Simulation summary

We ran the RPA on the rivals' mixture (on r2SCAN's orbitals) on hexagonal BaSiC$_{3}$ [P6/mmm] and found that its energy relative to the competing phase assemblage in the random-phase approximation is 42 meV per atom.